{"compound": "reaction Rh(cod)(Cp)* → Rh(cyclo[CCHCHCHCH])(cod)* + H* on Rh(211) precovered with 1.1 (Cp) per nm²", "system": "1.78 nm² cell, cod: 1,5-cyclooctadiene", "method": "optB88-vdW//rev-vdW-DF2", "remark": "the same calculation in rev-vdW-DF2 missed its lab check on clean surfaces' barriers", "energy of the activated complex relative to the reactant in the gas phase [eV]": -1.88, "change in transition-state energy from the clean surface, with both energies relative to the gas [eV]": 0.57}
{"compound": "amorphous In-Zn oxide (In:Zn = 1:5)", "system": "O atom (bonded to 1 In and 3 Zn; 3.89 Å from the defect) at interstitial H (charge -1; as H on metal; nearest metals Zn at 1.7 Å, Zn at 1.7 Å, Zn at 2.9 Å, Zn at 3.1 Å and Zn at 3.2 Å)", "method": "r2SCAN meta-GGA", "remark": "not checked against measurements; a learned potential made the glass; usually not the lowest form at this charge; without the cell's charged background, about 0.2 eV higher per unit of positive charge; with the core hole its sign may differ", "initial-state ΔBE(O 1s) vs. the O mean in the defect-free film [eV]": 0.59, "change in the atom's initial-state O 1s binding energy on introducing the defect [eV]": 0.14}
{"compound": "GaN capped with SiO2 on its polar surfaces", "system": "added F atom (bonded to 1 Ga at 1.77 Å; 1.0 Å into the amorphous SiO2 from the interface at the Ga face (0001) of GaN) at an O vacancy with added 2 F (charge 0; 0.9 Å into the amorphous SiO2 from the interface at the Ga face (0001) of GaN) in a stack", "method": "HSE06 hybrid DFT", "remark": "one small model of the interface", "ground-state IAO charge of F [e]": -0.55}
{"compound": "GaN", "system": "Vac_N–Sn_Ga complex, charge +1, spin 1/2, about C1 symmetry, nucleus: Sn with 3 N at 2.10 to 2.13 Å, part of the defect, 3.04 Å from the atom with the most spin", "method": "HSE06 hybrid DFT", "site spin magnetisation (Voronoi-cell integration) [electrons]": 0.125, "net s-electron spin within the atom's projector augmented-wave sphere [electrons]": 0.025, "Np↑ − Np↓ in the atom's PAW sphere [electrons]": 0.032, "integrated d spin density inside the atomic PAW sphere [electrons]": 0.029, "Nf↑ − Nf↓ in the atom's PAW sphere [electrons]": 0.003}